Simulation summary

According to HSE06-D3(BJ)//r2SCAN+rVV10 with a CCSD(T) cluster correction, the etch step (*O)3Si(NH2) + HF(g) → (*O)2SiF(NH2) + *OH (HF breaking the Si-O back bond, with a neighbouring group of the surface as the proton's relay) on α-cristobalite SiO2(101) with 4.9 NH2 per nm² (A_cell = 1.63 nm²) (remark: r2SCAN+rVV10 missed its lab check on barriers; the surface is metastable, as it has a lower form) has an activation barrier relative to the adsorbed reactants of 1.50 eV, an E(TS) − E(separated reactants) of 0.82 eV and a reverse barrier height of 0.98 eV. According to rev-vdW-DF2//r2SCAN+rVV10, the reaction Si-H* + Si3H8 → Si-SiH2(SiH3)* + SiH4 (ligand exchange on a hydrogen-ended surface) on hydrogen-passivated Si(100)-2×1 surface with one H bonded to each dimer Si atom (A_cell = 1.18 nm²) (remark: not checked against measurements) has an energy barrier relative to the adsorbed reactants of 2.14 eV, a ΔE‡ relative to separated reactants of 1.63 eV, a reverse activation energy relative to the adsorbed products of 2.25 eV and a maximum rise in energy from any state to a later one on the full reaction and desorption profile of 2.14 eV.